When monoclinic F8Li6Mn3O2 (#6) is calculated with r²SCAN+U, the net spin moment is 0.00 Bohr magnetons per atom.
When cubic CaCu6O8 (#225) is calculated with r²SCAN, the net spin moment is 0.05 Bohr magnetons per atom.
When rhombohedral InO6Sr2Ta (#148) is calculated with r²SCANh, the net spin moment is 0.00 Bohr magnetons per atom.
We ran r²SCAN on rhombohedral O13Pb3Ta4 (#160) and found that its net spin moment is 0.00 Bohr magnetons per atom.
When rhombohedral F3O3Tl3W (#148) is calculated with r²SCAN+rVV10, the net spin moment is 0.00 Bohr magnetons per atom.
When layered LiO2V (#166) is calculated with r²SCANh, the net spin moment is 0.00 Bohr magnetons per atom.
We ran r²SCAN on monoclinic CuNiSc3Si (#5) and found that its net spin moment is 0.00 Bohr magnetons per atom.
We ran r²SCAN+U on LiFeNbO4 (Imm2) and found that its net spin moment is 0.00 Bohr magnetons per atom.
We ran r²SCAN on Zr3Se4S2 (C2/m) and found that its net spin moment is 0.00 Bohr magnetons per atom.
We ran r²SCAN+rVV10 on tetragonal AgFeI4 (#121) and found that its net spin moment is 0.00 Bohr magnetons per atom.
When Na2Li5F7 (P-1) is calculated with r²SCAN+rVV10, the net spin moment is 0.00 Bohr magnetons per atom.
We ran PBE on cubic MoRe (#221) and found that its net spin moment is 0.00 Bohr magnetons per atom.
When rhombohedral InMgNi3Se2 (#166) is calculated with r²SCAN, the net spin moment is 0.00 Bohr magnetons per atom.
We ran r²SCAN+rVV10 on tetragonal Cl6MoTl2 (#139) and found that its net spin moment is 0.00 Bohr magnetons per atom.
We ran r²SCAN on monoclinic Br2Sr (#12) and found that its net spin moment is 0.00 Bohr magnetons per atom.
We ran r²SCAN+U on monoclinic MnO2 (#10) and found that its net spin moment is 0.75 Bohr magnetons per atom.
When triclinic BCsS6Sn2 (#1) is calculated with r²SCAN, the net spin moment is 0.00 Bohr magnetons per atom.
We ran PBEsol on tetragonal Ga2RuV5 (#115) and found that its net spin moment is 0.00 Bohr magnetons per atom.
When Nb9B2C8 (R-3m) is calculated with r²SCAN, the net spin moment is 0.00 Bohr magnetons per atom.
When BaTiO3 (P-3m1) is calculated with r²SCAN, the net spin moment is 0.00 Bohr magnetons per atom.
When Rb2AsTe3 (P2) is calculated with r²SCAN+rVV10, the net spin moment is 0.00 Bohr magnetons per atom.
We ran r²SCAN on orthorhombic B2CTiV2 (#65) and found that its net spin moment is 0.00 Bohr magnetons per atom.
We ran r²SCAN+rVV10 on orthorhombic Au2F15Sc3 (#65) and found that its net spin moment is 0.00 Bohr magnetons per atom.
When hexagonal BiCsSr (#194) is calculated with r²SCAN+rVV10, the net spin moment is 0.00 Bohr magnetons per atom.
We ran PBE on cubic AsS4Tl3 (#217) and found that its net spin moment is 0.00 Bohr magnetons per atom.
We ran HSE06+D3 on triclinic B3S4Se (#1) and found that its net spin moment is 0.00 Bohr magnetons per atom.
When TiTeI (P-3m1) is calculated with rev-vdW-DF2 (remark: the magnetic order is undecided), the net spin moment is 0.30 Bohr magnetons per atom.
When monoclinic Co5Li4O10 (#12) is calculated with r²SCAN+U, the net spin moment is 0.00 Bohr magnetons per atom.
We ran r²SCAN on tetragonal LuMo2NaO8 (#82) and found that its net spin moment is 0.00 Bohr magnetons per atom.
When calcite-type BO3Ti is calculated with PBE, the net spin moment is 0.20 Bohr magnetons per atom.
We ran HSE06 on LiInW2O8 (C2/c) and found that its net spin moment is 0.00 Bohr magnetons per atom.
We ran r²SCAN on cubic ErH3 (#225) (remark: 4f moments left out) and found that its net spin moment is 0.00 Bohr magnetons per atom.